Cl-terminated Si(111), reaction P(SiH3)3(g) + Cl* → P(SiH3)2* + SiH3Cl(g) (exchange with a surface group; the two bonds swap partners) at a surface Si atom, 1.15 nm² cell by HSE06-D3(BJ)//r²SCAN+rVV10 with a CCSD(T) cluster correction (remark: not checked against measurements) → adsorption energy before reaction (negative if bound) -0.42 eV, reaction energy (from the separated reactants to the separated products) 0.41 eV, reaction energy (from the separated reactants to the adsorbed products, before desorption) 0.13 eV, desorption energy of the gaseous product 0.28 eV
NH2NH adsorbed on Mo(110) precovered with 10.7 O per nm², 1.12 nm² cell by RPBE//rev-vdW-DF2 (remark: the same calculation in rev-vdW-DF2 missed its lab check on clean surfaces; the layer has a lower arrangement that the search missed) → formation energy (against NH3(g) and H2(g)) 0.73 eV, change in adsorption energy from the clean surface (positive if weaker) 0.17 eV
Ta_4 cluster on the clean m-HfO<sub>2</sub>(-111) surface, unreacted with the surface by HSE06+D3(BJ)//r²SCAN+rVV10 (remark: the same calculation in r2SCAN+rVV10 missed its lab check) → energy of the heaped or upright form less the flat-lying form 0.37 eV
surface reaction CHCO_ads → CHC_ads + O_ads on single-crystal Rh(111) by RPBE//rev-vdW-DF2 → activation barrier from the adsorbed reactant 2.13 eV
a-InGaZnO (In:Ga:Zn = 3:1:1), Zn atom (bonded to 5 O; 3.14 Å from the defect) at an O vacancy holding one H (charge +1; as H on metal; the missing O was bonded to 2 In and 2 Zn; nearest metals Zn at 2.0 Å, In at 2.1 Å, In at 2.4 Å, Zn at 2.6 Å and Zn at 3.1 Å) by LAK on r²SCAN geometries (remark: such values missed their lab check; a learned potential made the glass) → quadrupole coupling C_Q of ⁶⁷Zn -28.6 MHz
gaseous Mo(O)H⁻, quintet, anion of: hydridooxomolybdenum by PBE0-D3(BJ)//ωB97X-D3(BJ) (remark: the singlet is spin-contaminated, so the true gap may differ much; a ground state's spin is unsure) → electronic energy of the singlet relative to the quintet 0.47 eV
electron-induced dipolar dissociation of gaseous B(SiH<sub>3</sub>)Cl<sub>2</sub> into Cl⁻ and B(SiH<sub>3</sub>)Cl⁺ by B2GP-PLYP-D3(BJ)//ωB97X-D3(BJ) (remark: not checked against measurements) → thermochemical threshold energy at 0 K 8.31 eV
gas-phase dissociative electron attachment e⁻ + nPrCOOH → CH3CH2CH2CO⁻ + OH, parent molecule: butyric acid by ωB97M-V//ωB97X-D3(BJ) (remark: not checked against measurements) → thermochemical threshold energy at 0 K 4.24 eV
Σ25(710)[001] symmetric tilt GB in bcc Ta by r²SCAN (remark: not checked against measurements) → work of separation 4.37 J/m²
clean Si(001)-(2×1) with one subsurface As atom just below the reaction site, reaction SiH4(g) → SiH3* + H* (dissociative adsorption) at the two atoms of one dimer (bare Si and bare Si), 2.36 nm² cell by r²SCAN+rVV10 → Si-Si distance at the transition state (a bond that the reaction forms) 2.77 Å, H-Si distance at the transition state (a bond that the reaction forms) 1.60 Å, Si-H distance at the transition state (a bond that the reaction breaks) 1.74 Å, lower bound on the transition state's imaginary frequency 204 cm-1
HO<sub>2</sub> on the (101) face of low-cristobalite SiO<sub>2</sub> bearing 4.9 single silanol groups per nm², coverage 0.61 per nm², intact by RPBE-D3//r²SCAN+rVV10 (remark: the same calculation in r2SCAN+rVV10 missed its lab check) → adsorption energy (negative if bound) -0.59 eV
aqueous cleavage of the Si-O bond of Si(CH3)3-OSi(OH)3 (a cluster model of a silylated oxide or low-k film) by F⁻, 3 further explicit waters, etchant at 1 mol/L, associative path by LC-ωPBE-D3(BJ)/SMD//B3LYP-D4 (remark: this method missed its lab check) → Gibbs energy of the reactant complex relative to the separated reactants (25 °C) 22.4 kJ/mol, Gibbs energy of the first transition state relative to the separated reactants (Si-F forms, 25 °C) 101.1 kJ/mol, Gibbs energy of the intermediate relative to the separated reactants (adduct, 25 °C) 89.0 kJ/mol, Gibbs energy of the second transition state relative to the separated reactants (Si-O breaks, 25 °C) 93.4 kJ/mol, Gibbs energy of the product complex relative to the separated reactants (25 °C) 63.4 kJ/mol
OSG (SiCOH) with one methyl group per Si atom (modeled as Si<sub>22</sub>C<sub>22</sub>O<sub>33</sub>H<sub>66</sub>), one H2O molecule, at one cell's bottleneck, centred 1.41 Å from the nearest atom of the undisturbed glass, closest contact H to O 2.10 Å by r²SCAN on r²SCAN+rVV10 geometries (remark: not checked against measurements; the glass is a bond-switching model) → barrier to permeation (highest point of the easiest path through the glass, relative to the free gas) 0.21 eV, barrier to diffusion (highest point of the easiest path through the glass, relative to the lowest site) 0.52 eV
wurtzite AlN with Si on 8.33% of the cation sites and C on 8.33% of the anion sites, stress-free, one quasi-random Al44Si4C4N44 cell, single domain by PBEsol (remark: not checked against measurements) → elastic constant C11 381 GPa, elastic constant C12 135 GPa, elastic constant C13 105 GPa, elastic constant C33 352 GPa, elastic constant C44 112 GPa
a-InGaZnO (In:Ga:Zn = 2:1:2), H atom (neighbours Zn at 1.59 Å (which has 3 O), In at 2.18 Å (5 O); nearest O at 2.54 and 2.83 Å) at an O vacancy holding two H (charge 0; as two H on metals; the missing O was bonded to 2 In, 1 Ga and 1 Zn; nearest metals Zn at 1.9 Å, In at 2.2 Å, Ga at 2.3 Å, In at 2.6 Å and Zn at 3.1 Å) by r²SCAN (remark: such values missed their lab check, which had only other elements; a learned potential made the glass; includes a lasting rearrangement of the glass) → quadrupole coupling C_Q of ²H 0.070 MHz, field-gradient asymmetry η 0.03
amorphous ternary oxide containing indium and zinc in a mole ratio of 1 to 1, Zn atom (neighbours O at 1.97, 1.99, 2.04 and 2.11 Å; nearest metal In at 3.13 Å; 3.66 Å from the defect) at an O vacancy (charge +2; the missing O was bonded to 3 In; nearest metals In at 1.9 Å, In at 2.1 Å, In at 2.6 Å, Zn at 2.9 Å and Zn at 3.3 Å) by HSE06 ΔSCF on r²SCAN geometries (remark: not checked against measurements; a learned potential made the glass; without the cell's charged background, about 0.2 eV higher per unit of positive charge) → core-level Zn 2p binding-energy shift (relative to its element's mean in the defect-free film) 0.64 eV
the aqueous equilibrium [NbCl5(H2O)] + Cl⁻ ⇌ [NbCl6]⁻ + H2O by ωB97M-V/SMD//B3LYP-D4 with no outer waters (remark: this method missed its lab check; the method's mean absolute error on like measurements is 8.1 log units) → log10 of the binding constant at 25 °C 10.4, standard Gibbs energy of reaction at 25 °C -59.3 kJ/mol
one Cr atom on free-standing monolayer 1H-NbS2 with one S vacancy in the upper face by r²SCAN+rVV10 on rev-vdW-DF2 geometries (remark: this method missed its lab check; noisy, as this method makes the sheet falsely magnetic) → binding energy (at its deepest site, against the free atom, positive if bound) 3.35 eV, energy relative to the free atom (at the transition state for passing through) -0.63 eV, energy relative to an adatom on the pristine sheet (at its deepest site) 0.06 eV, energy relative to an adatom on the pristine sheet (at the transition state for passing through) 2.78 eV
amorphous ternary oxide containing indium and gallium in a mole ratio of 1 to 1, O atom (bonded to 2 In and 1 Ga; 2.81 Å from the defect) at interstitial H (charge +1; as a hydroxyl; nearest metals Ga at 2.4 Å, Ga at 2.5 Å, In at 2.5 Å, In at 2.6 Å and Ga at 3.1 Å) by HSE06 on r²SCAN geometries (remark: such values missed their lab check; a learned potential made the glass) → quadrupole coupling C_Q of ¹⁷O 4.77 MHz
cubic BN, H<sub>i</sub>–H<sub>i</sub>, charge 0, atom: N with 1 H at 0.99 Å and 3 B at 1.54 Å, 1.0 Å from the defect by r²SCAN ΔSCF (remark: such values missed their lab check) → core-level N 1s binding-energy shift (relative to the perfect crystal) 0.38 eV, initial-state part of the N 1s shift (relative to the perfect crystal) 0.28 eV, final-state (screening) part of the N 1s shift (relative to the perfect crystal) 0.10 eV
Cr single atom on defective free-standing 1H-WS<sub>2</sub> monolayer with a seven-atom vacancy (1 W + its 6 S neighbours), where it lands, in a periodic sheet of 74 atoms by r²SCAN+rVV10 → highest filled level relative to the vacuum (on the atom's side) -5.69 eV, lowest empty level relative to the vacuum (on the atom's side) -5.41 eV
clean α-Al<sub>2</sub>O<sub>3</sub>(0001), Zr atom (bonded to 4 Cl, and to 3 O of the surface) of intact adsorbed ZrCl4, coverage 0.73 per nm² by r²SCAN+rVV10 → shortest bond length Zr-Cl 2.42 Å, longest bond length Zr-Cl 2.63 Å, shortest bond length Zr-O (to the surface) 2.08 Å, longest bond length Zr-O (to the surface) 2.31 Å, height above the adsorbate-free surface's top heavy atom 1.5 Å
loss of one H atom from adsorbed CH<sub>3</sub>CHCH<sub>2</sub> to the surface, forming CH<sub>2</sub>CHCH<sub>2</sub>* and H*, on Si-terminated NiSi<sub>2</sub>(111) by optB88-vdW//rev-vdW-DF2 (remark: the same calculation in rev-vdW-DF2 missed its lab check) → activation barrier from the adsorbed reactant 0.89 eV, energy of the transition state relative to the gas-phase reactant -0.21 eV
α-Ga2O3 (space group R-3c), Si on Ga's site, charge +1 by PBEsol → on-site force constant of Si (softest direction) 21.5 eV/Å², on-site force constant of Si (intermediate direction) 24.3 eV/Å², on-site force constant of Si (stiffest direction) 24.3 eV/Å²
N1 Ti1 (space group Fm-3m), Ni<sub>i</sub> migration by r²SCAN (remark: not checked against measurements) → migration barrier (in all three dimensions) 1.22 eV, solution energy at the highest saddle (against bulk Ni) 7.34 eV
gas-phase reaction GeI2 → GeI + I by a collision-limit estimate on PBE0-D3(BJ) (remark: not checked against measurements; spin-orbit coupling is treated only roughly) → log10 of an upper bound on the high-pressure rate constant in s⁻¹ (200 °C) -13.1, log10 of an upper bound on the high-pressure rate constant in s⁻¹ (300 °C) -8.1, log10 of an upper bound on the high-pressure rate constant in s⁻¹ (400 °C) -4.6
4H-SiC, B<sub>C</sub>, 4H polytype, charge +1, spin 1, on the quasi-cubic site of C, about Cs symmetry, nucleus: Si with 3 C at 1.87 to 1.88 Å and 1 B at 2.01 Å, 2.01 Å from the atom with the most spin by PBEsol on HSE06 geometries (remark: the ground state is unsure) → net spin on the atom (in its Voronoi cell) 0.063 electrons
rutile GeO<sub>2</sub> (space group P4<sub>2</sub>/mnm), Sb<sub>Ge</sub>, charge +1, atom: Ge with 6 O at 1.85 to 1.91 Å, 2.9 Å from the defect by HSE06 ΔSCF on r²SCAN geometries (remark: such values missed their lab check) → core-level Ge 2p binding-energy shift (relative to the perfect crystal) 0.41 eV
Al (space group Fm-3m), cleavage through a sheet of Cd on Al sites in the (111) plane, 3.63 Cd per nm² or 1 per 4 primitive cells of the plane, neutral cell, cut between atomic planes 2.30 Å apart, with Cd on the relaxed surface after cleaving by r²SCAN → work function (of the face with Cd) 3.97 eV
O vacancy close to the GaN(0001)/Al<sub>2</sub>O<sub>3</sub> interface, 2.7 Å into the amorphous Al2O3 from interface 1, the Ga face, (0001), of GaN against Al2O3, total charge 0, reaction: the O vacancy + H2 → 2 H on its cations by r²SCAN+rVV10 (remark: one path at one site in one model; the reactants have a lower arrangement; not checked against measurements) → forward barrier 0.09 eV, reaction energy (final less initial state) -1.67 eV
hydroxylated monoclinic ZrO2(001), with 7.5 bridging OH per nm², reaction O-H* + Hf(NEtMe)4 → O-Hf(NEtMe)3* + HNEtMe (first ligand exchange), 1.07 nm² cell by rev-vdW-DF2//r²SCAN+rVV10 (remark: r2SCAN+rVV10 missed its lab check on barriers; crowded by its periodic images) → activation barrier (from the adsorbed state) 0.02 eV, transition-state energy (relative to the separated reactants) -1.87 eV, reverse barrier (from the adsorbed products) 0.27 eV
gas-phase dissociative ionization e⁻ + SiH3(iBu) → SiH3⁺ + iBu + 2 e⁻ by ωB97M-V//ωB97X-D3(BJ) (remark: not checked against measurements) → thermochemical threshold energy at 0 K 11.64 eV